Calculated properties

## 4H-SiC, N_i–N_C complex, on the quasi-cubic site of C, net spin 1 μB at charge +1 and 0 μB at charge 0, in a metastable form at charge 0
DD-r²SCAN results
remark: it has rearranged away from the named sites
ΔQ in the one-dimensional configuration coordinate diagram (+1/0): 2.55 amu^½ Å
maximum atomic displacement between charge states +1 and 0: 0.37 Å

## a-SiO2 (4.1 OH/nm²), etch step (*O)3SiF + Cl2(g) → (*O)2SiClF + *OCl (Cl2 breaking the Si-O back bond), at the Si that starts bonded to F at 1.59, O at 1.60, O at 1.63 and O at 1.63 Å, whose 1.63 Å bond breaks, 1.45 nm² cell
HSE06-D3(BJ)//r²SCAN+rVV10 with a CCSD(T) cluster correction results
remark: not checked against measurements; one patch of a glass that a learned potential made; one site of one small amorphous model; the reference surface relaxed to a lower form; the surface is metastable, as it has a lower form
binding energy of the reactant to the surface (negative if bound): -0.42 eV
energy of the product state with respect to the non-interacting reactants: 0.50 eV

## gas-phase protolysis TaH3Cp2 + HI → TaH2Cp2I + H2
PBE0-D3(BJ)//ωB97X-D3(BJ) results
remark: the same calculation in ωB97M-V missed its lab check on transition metals' reaction enthalpies
ΔH of reaction at 298 K: -98.9 kJ mol⁻¹

## C54-TiSi2(111) surface step TiI4(a) → TiI3(a) + I(a) (Si-terminated, 3.7 N(CH3)2/nm² preadsorbed), 1.36 nm² cell
rev-vdW-DF2 results
remark: this method missed its lab check on clean surfaces' barriers; the surface itself rearranges; the layer rearranges into a higher form than its reference, and a lower one may exist
forward barrier E_a,fwd, referenced to the adsorbed reactant: 1.31 eV
transition-state energy referenced to the vapour-phase reactant: 0.52 eV

## the aqueous cleavage of the Si-N bond of SiF2-NH in the ring SiF2NH(SiH2NH)3 (a cluster model of silicon nitride) by HF with H3O⁺, 3 further explicit waters, etchant at 1 mol/L, its parts already together, associative path
r²SCAN-D4/SMD//B3LYP-D4 results
remark: this method missed its lab check; in ωB97M-V/SMD it lies below a neighboring minimum, so is no barrier from that side
ΔG(separated reactants → TS2) at 25 °C (H transfer): -12.3 kJ mol⁻¹

## gas-phase ion-pair formation e⁻ + SiMe2(NMe2) → SiMe2⁻ + NMe2⁺ (rearranged) + e⁻
ωB97M-V//ωB97X-D3(BJ) results
remark: not checked against measurements
thermochemical threshold at 0 K: 8.20 eV

## tetragonal Ru2Al3 in I4/mmm, Os2Al3-type structure, in tension along [110], other stresses relaxed
DFT-PBEsol results
remark: past the first instability in r2SCAN
Cauchy stress at 25% tensile strain: 33.9 GPa
Cauchy stress at 27.5% tensile strain: 33.9 GPa
Cauchy stress at 30% tensile strain: 33.6 GPa
Cauchy stress at 32.5% tensile strain: 33.0 GPa

## indium gallium oxide (amorphous, 1 In per 2 Ga), O atom (bonded to 1 In and 2 Ga; 2.46 Å from the defect) at an O vacancy holding one H (charge +1; as H on metal; the missing O was bonded to 3 Ga; nearest metals Ga at 1.6 Å, Ga at 2.8 Å, Ga at 2.9 Å, In at 3.1 Å and Ga at 3.5 Å)
LAK on r²SCAN geometries results
remark: such values missed their lab check; a learned potential made the glass
¹⁷O QCC (C_Q): -5.91 MHz

## ZrSiO4 in I41/amd, P on O's site
hybrid DFT (HSE06) results
remark: not checked against measurements
emission FWHM at 300 K for hole capture in charge state -1: 0.63 eV

## CFO* dissociation to CF* + O* at the (100) surface of iridium
optB88-vdW//rev-vdW-DF2 results
remark: the same calculation in rev-vdW-DF2 missed its lab check
forward barrier E_a,fwd, referenced to the adsorbed reactant: 0.78 eV

## CH3C(CH2)NH2* on Co/Si-terminated CoSi2(110)
rev-vdW-DF2 results
ΔZPVE on adsorption: 0.06 eV
Bader net charge Q_ads: -1.08 e
ΔΦ upon adsorption (1 adsorbate per 1.21 nm²): -0.80 eV
top harmonic vibrational frequency of the adsorbed species: 3374 1/cm

## Al2O3/Ge(001) stack, O atom (bonded to 1 Ge at 1.84 Å and 2 Al at 1.85 to 1.92 Å; 1.8 Å from the defect's centre; 1.5 Å into the amorphous Al2O3 from the interface) at a Ge dangling bond (backed by three Ge) (charge +1; 0.3 Å into the Ge from the interface) in a stack
HSE06 ΔSCF results
remark: atoms' shifts narrowly missed their lab check; one small model of the interface; includes a wider rearrangement of the stack
O 1s core-electron binding energy shift (ΔCEBE), zeroed at the interior average of the amorphous Al2O3 film without the defect: 0.17 eV

## otherwise hydrogen-terminated Ge(110) surface, reaction Br* + H* → HBr(g) (recombinative desorption) at two top atoms that face each other across a trough (Ge-Br and Sn-H), 1.36 nm² cell
RPBE//r²SCAN+rVV10 results
remark: not checked against measurements
reaction energy to the separated products: 1.53 eV
surface reaction energy excluding product desorption: 1.57 eV
desorption energy of the gas-phase product: -0.05 eV

## In-Ga-Zn oxide (amorphous, 1:3:2 metal atomic ratio), O atom (neighbours Ga at 1.87 Å (which has 4 O), Zn at 1.88 Å (3 O), In at 2.07 Å (5 O); 3.83 Å from the defect) at an O vacancy (charge 0; the missing O was bonded to 2 In, 1 Ga and 1 Zn; nearest metals In at 1.8 Å, Zn at 1.9 Å, In at 2.3 Å, Zn at 3.2 Å and Ga at 3.2 Å)
DFT (r2SCAN) results
remark: such values missed their lab check; a learned potential made the glass; includes a lasting rearrangement of the glass
¹⁷O QCC (C_Q): 4.68 MHz
η (EFG): 0.09

## rutile GeO2, interstitial Ti diffusion, path: the lowest for long-range travel along one line, charge +2
DFT (r2SCAN) results
remark: a rival form or path lies close; a doubtful electronic state; not checked against measurements
migration energy E_m at ΔV/V_0 = -1.5% (hydrostatic): 1.839 eV
migration energy E_m at ΔV/V_0 = +1.5% (hydrostatic): 2.020 eV
hopping barrier for (001) biaxial strain of -2%: 1.862 eV
lowest migration barrier over all orientations with uniaxial stress along [100] giving -1% strain: 1.891 eV
lowest migration barrier over all orientations with uniaxial stress along [100] giving +1% strain: 1.884 eV

## gaseous C2F3Br, name: bromotrifluoroethylene
binary-encounter-Bethe (BEB) theory on G0W0 levels//ωB97X-D3(BJ) results
remark: not checked against measurements
k_iz (Maxwellian, T_e = 2 eV): 1.6e-16 m³/s
k_iz (Maxwellian, T_e = 3 eV): 1.4e-15 m³/s
k_iz (Maxwellian, T_e = 5 eV): 1e-14 m³/s
k_iz (Maxwellian, T_e = 10 eV): 5.9e-14 m³/s